Simulation summary

As measured, unstrained NpH2 (fluorite, Fm-3m) has a density of 10.41 g/cm³. We ran DFT (PBEsol) on NpH2 (Fm-3m) (+0.8% biaxial strain in the (001) plane) (remark: not the ground state) and found that its mass density is 11.65 g/cm^3, its mean nearest-neighbour (NN) spacing is 2.229 Å, its smallest first-neighbour distance of neptunium is 2.229 Å, its distance from Np to its farthest first-shell neighbor is 2.229 Å and its strain perpendicular to the (001) plane is -1.321 %. We ran HSE06+D3 on C6H6S6 (P21/c) (+1.6% uniaxial strain along [010]) and found that its calculated bandgap is 3.55 eV. We ran r2SCAN meta-GGA on trigonal C1 Ge1 Hf1 Nb1 (P-3m1, trigonal) ((11-20) plane strained biaxially by +2.4%) and found that its N(E) within ~0.2 eV of E_F is 0.376 states/eV per atom, its strain energy is 16.38 meV/atom and its direction-averaged in-plane stress σ_ip (positive for tension) is 7.221 GPa. We ran mBEEF on trigonal O8 Sb1 Si1 Sr1 V1 (P3, trigonal) and found that its calculated minimum direct energy gap is 3.548 eV. We ran DFT-LDA on tetragonal magnesium copper aluminum selenide (Mg2CuAlSe4) (I-42m, tetragonal) and found that its calculated bandgap is 1.46 eV. We ran DFT (PBEsol) on tetragonal calcium iron carbide (CaFe2C2) (I4/mmm, tetragonal) (6 GPa) and found that its calculated bandgap is 0.00 eV. We ran PET-OMat-S (machine-learned potential) on orthorhombic P1 S2 Sc4 Si1 (Cmme, orthorhombic) and found that its G_H is 59.78 GPa, its VRH Young's modulus is 147.6 GPa, its ω_max(Γ) of the simulation cell is 356.0 cm^-1, its energy relative to the I-4m2 ordering is 2.235 meV/atom, its ν_H is 0.234 and its aggregate compressional wave velocity V_P is 7.165 km s⁻¹. When Ti3Sn (Pm-3m) (-1.2% biaxial strain in the (110) plane) is calculated with MS-B86bl, the N(E) within ~0.2 eV of E_F is 1.285 states/eV per atom, the strain energy is 4.510 meV/atom and the direction-averaged in-plane stress σ_ip (positive for tension) is -2.910 GPa.